Task: estimate the r2SCAN+rVV10 result for the (001) face of tetragonal Zr₂Si (dizirconium silicide) in I4/mcm.
Answer: surface energy γ 2.34 J/m2

Task: estimate the r2SCAN meta-GGA result for the (150) face of C49-titanium disilicide.
Answer: surface energy γ 1.75 J/m2

Task: estimate the r2SCAN meta-GGA result for the (10-11) surface of SrRh6As4 in P-6m2.
Answer: surface energy γ 1.24 J/m2

Task: estimate the r2SCAN+rVV10 result for the (012) face of triclinic Ga₃MoN₂₀O₅₆ in P1 (remark: perhaps lowered by a distortion).
Answer: surface energy γ 0.22 J/m2

Q: What does r2SCAN+rVV10 give for the (01-1) surface of YPSe4 in P-1?
A: The surface energy γ is 0.19 J/m2.

Task: estimate the r2SCAN meta-GGA result for the (211) surface of Y2Cu2In in P4/mbm.
Answer: surface energy γ 1.22 J/m2

Task: estimate the r2SCAN meta-GGA result for the (001) face of monoclinic ordered Mg₀.₁₂₅Cd₀.₈₇₅In₂Br₄ in C2/m.
Answer: surface energy γ 0.11 J/m2

Task: estimate the r2SCAN meta-GGA result for the (104) face of orthorhombic MoYN₂ in Pnma.
Answer: surface energy γ 1.97 J/m2